| compound | symmetry | case | method | remark | result | experiment |
|---|---|---|---|---|---|---|
| Sc4InN5 | Immm | (010) surface, 6.8 Å film | LDA | doubtful: it includes the strain energy of another functional's geometry | surface formation energy 1.44 J/m² | - |
| GeSb2S2Te2 | R3m | - | rev-vdW-DF2 | - | formation energy -0.22 eV/atom | - |
| Sc3Ga2N5 | I4/mmm | - | PET-OMat-S (machine-learned potential) | - | formation energy -1.14 eV/atom | - |
| Zr₄N₄Cl₃Br | - | V_Cl⁰ center (site 1 of 2) in a sheet, simulation box of 36 atoms | PBE | doubtful | WF 4.30 eV | - |
| Bi₂In₂As₃Br₃ | Cm, no. 8 | 2D form, 1-layer slab | HSE06@PBE | doubtful | E_vac − E_VBM 5.53 eV | - |
| TaPtAl₂(010) slab | Pmc2₁, no. 26 | 17.0 Å slab | r2SCAN | - | DOS within ~0.2 eV of EF 0.570 states/eV per atom | - |
| ordered ZnS₀.₅Se₀.₅(10-10) slab | P6₃mc, no. 186 | 6.7 Å slab | PBE0@PBE | - | E_vac − E_VBM 6.68 eV | - |
| HfFe₆Ge₆(10-11) slab | P6/mmm, no. 191 | 7.5 Å slab | PBEsol | not the ground state | DOS within ~0.2 eV of EF 0.921 states/eV per atom; spin polarisation of the electronic states near the Fermi level -19.60 %; maximum site-projected spin moment 1.922 Bohr magnetons | - |
| dimolybdenum nitride(11-20) slab | R-3m, no. 166 | 5.8 Å slab | LDA | - | calculated energy gap 0.00 eV | bulk Mo2N (phase not stated): band gap = 0 eV (a metal, no gap) |
| monoclinic GaAlO₃(100) slab | - | 11.5 Å slab | PBE | - | electron affinity χ 3.37 eV | - |
| Co₂PtNi | Pmmm, no. 47 | Cᵢ⁰ center, 32-atom cell, chemical potentials of the pure elements | PBEsol | - | formation energy E_f 1.29 eV | - |
| iron palladium | P6₃/mmc, no. 194 | - | PBEsol | - | mean atomic volume 13.2 Å³/atom | - |